rhombohedral Cs<sub>2</sub>Pa<sub>3</sub>ReO<sub>12</sub> (R-3m) by r2SCAN + SOC -> energy separation of the spin-split valence bands 0.00 meV, VB spin-splitting coefficient α 0.00 eV Å, conduction-band spin splitting Δ<sub>c</sub> 0.00 meV, linear spin-splitting coefficient of the conduction band 0.00 eV Å
orthorhombic Hf<sub>5</sub>ZrIn<sub>6</sub> (Cmmm) by r²SCAN -> calculated E<sub>g</sub>^SOC 0.00 eV